Simulation summary

According to hybrid DFT (HSE06), interstitial O near the interface of amorphous La2O3 on amorphous SiO2 (2.0 Å into the amorphous SiO2 from interface 1, bonded to 1 La + 1 O + 1 Si at charge 0, bonded to 2 Si at charge -2) (remark: one site in one model; shallow levels aren't counted; includes a wider rearrangement of the stack) has an equilibrium charge state for E$_F$ = E$_{VBM}$ of a-La$_2$O$_3$ of 0.00 e and a stable charge state at the CBM of amorphous La$_2$O$_3$ of -2 e.